DFT (r2SCAN) predicts that V2CrPt8 in C2/m, no. 12 has a sizes of spin moments (with spin-orbit coupling, V) of 1.07 μB and a sizes of spin moments (with spin-orbit coupling, Cr) of 3.15 μB. DFT (r2SCAN) predicts that BaCuIO6 in P312, no. 149 has a sizes of spin moments (with spin-orbit coupling, Cu) of 1.00 μB and a sizes of spin moments (with spin-orbit coupling, O) of 0.14 μB. DFT (r2SCAN) predicts that FePt3 in C2/m, no. 12 has a sizes of spin moments (with spin-orbit coupling, Fe) of 3.40 μB. DFT (r2SCAN) predicts that Zr2Co3Sn in P63/mmc, no. 194 has a sizes of spin moments (with spin-orbit coupling, Co) of 1.77 μB. r2SCAN+U+rVV10 gives TlCo2Br6 in C2/c, no. 15 a sizes of spin moments (with spin-orbit coupling, Tl) of 0.18 μB and a sizes of spin moments (with spin-orbit coupling, Co) of 2.58 μB. r2SCAN+U predicts that K4NpPu3O8 in R-3m, no. 166 has a sizes of spin moments (with spin-orbit coupling, Np) of 3.24 μB, a sizes of spin moments (with spin-orbit coupling, Pu) of 4.25 μB and a net spin moment (with spin-orbit coupling) of 8.73 μB per formula unit. DFT (r2SCAN) predicts that Na2NpGeO6 in P42/m, no. 84 has a sizes of spin moments (with spin-orbit coupling, Np) of 0.77 μB and a net spin moment (with spin-orbit coupling) of 0.93 μB per formula unit. DFT (r2SCAN) gives CrPd6Sn in P4/mmm a sizes of spin moments (with spin-orbit coupling, Cr) of 3.40 μB. DFT (r2SCAN) predicts that CaEuAuAs in F-43m, no. 216 has a sizes of spin moments (with spin-orbit coupling, Eu) of 6.79 μB and a net spin moment (with spin-orbit coupling) of 6.97 μB per formula unit. DFT (r2SCAN) gives CePaO4 in I41/amd, no. 141 a sizes of spin moments (with spin-orbit coupling, Ce) of 0.76 μB and a net spin moment (with spin-orbit coupling) of 0.95 μB per formula unit. r2SCAN+rVV10 predicts that RbAm2SbS8 in Cm, no. 8 has a sizes of spin moments (with spin-orbit coupling, Am) of 5.28 μB, a sizes of spin moments (with spin-orbit coupling, S) of 0.12 μB and a net spin moment (with spin-orbit coupling) of 9.69 μB per formula unit. r2SCAN+rVV10 predicts that Co(IO3)2·4H2O in P21/c has a sizes of spin moments (with spin-orbit coupling, Co) of 2.57 μB and a net spin moment (with spin-orbit coupling) of 3.00 μB per formula unit. r2SCAN+rVV10 predicts that Eu(SH)I in P63mc, no. 186 has a sizes of spin moments (with spin-orbit coupling, Eu) of 6.83 μB and a net spin moment (with spin-orbit coupling) of 6.98 μB per formula unit. r2SCAN+U predicts that BiNi2InO6 in R3 has a sizes of spin moments (with spin-orbit coupling, Ni) of 1.67 μB. r2SCAN+U gives CsUWO6 in Imma, no. 74 a sizes of spin moments (with spin-orbit coupling, U) of 0.83 μB. DFT (r2SCAN) predicts that PuHS in P-6m2 has a sizes of spin moments (with spin-orbit coupling, Pu) of 4.02 μB and a net spin moment (with spin-orbit coupling) of 4.83 μB per formula unit. DFT (r2SCAN) gives PuHSe in P-6m2, no. 187 a sizes of spin moments (with spin-orbit coupling, Pu) of 4.10 μB and a net spin moment (with spin-orbit coupling) of 4.83 μB per formula unit. DFT (r2SCAN) gives Ti4CrIr3 in P4/mmm, no. 123 a sizes of spin moments (with spin-orbit coupling, Cr) of 1.02 μB and a net spin moment (with spin-orbit coupling) of 0.47 μB per formula unit. r2SCAN+rVV10 predicts that K2Ac2PaTe6 in C2/m, no. 12 has a sizes of spin moments (with spin-orbit coupling, Pa) of 0.97 μB and a net spin moment (with spin-orbit coupling) of 0.94 μB per formula unit. DFT (r2SCAN) gives LaMnIrSi2 in I-4m2 a sizes of spin moments (with spin-orbit coupling, Mn) of 3.30 μB. DFT (r2SCAN) predicts that U4FeGa12 in Im-3m, no. 229 has a sizes of spin moments (with spin-orbit coupling, U) of 2.12 μB and a sizes of spin moments (with spin-orbit coupling, Fe) of 2.37 μB. r2SCAN+U gives Ba3CeU2O9 in P3m1 a sizes of spin moments (with spin-orbit coupling, Ce) of 0.91 μB and a net spin moment (with spin-orbit coupling) of 1.86 μB per formula unit. r2SCAN+U gives TlNiPuCl6 in P-31c, no. 163 a sizes of spin moments (with spin-orbit coupling, Ni) of 1.68 μB and a sizes of spin moments (with spin-orbit coupling, Pu) of 4.56 μB. DFT (r2SCAN) gives CaNp(PO4)2 in C2, no. 5 a sizes of spin moments (with spin-orbit coupling, Np) of 2.53 μB and a net spin moment (with spin-orbit coupling) of 2.87 μB per formula unit.